PBE predicts that a neutral F vacancy defect in BaZnBO3F (space group P-6) (28-atom cell, from the pure elements) has a formation energy of 5.35 eV. PBEsol predicts that In3Sb2As (space group Cmc21) has an energy of mixing from InSb and InAs in the P63mc structure of 6.166 meV/atom.